A Cl atom (bonded to Zn; accepting an H bond from O; one of 2 alike) of intact adsorbed ZnCl2 on α-cristobalite SiO2(101) with 4.9 Q³ silanols/nm² (coverage 0.61 per nm²) was studied in HSE06 ΔSCF on r²SCAN+rVV10 geometries (remark: not checked against measurements), where its core-level Cl 2p3/2 binding-energy shift (relative to Cl bonded to Zn in gaseous ZnCl2) equals -1.74 eV.

Hf on In's site next to a vacancy of O in InGaZnO4 (space group P2/m) (with its cations ordered, on the In site with 6 O neighbours at a mean 2.19 Å and the O site with 1 Ga + 3 In neighbours at a mean 2.15 Å, net spin 1 μB at charge +2 and 0 μB at charge +1, in a metastable form at charge +1) was studied in r2SCAN meta-GGA (remark: one charge is never the lowest (negative U); the pair isn't bound at some charges; from an extrapolated curve; such values missed their lab check), where its relaxation energy (charge +1, from the geometry of charge +2) equals 0.66 eV and its Huang Rhys factor (charge +1, from the geometry of charge +2) equals 27.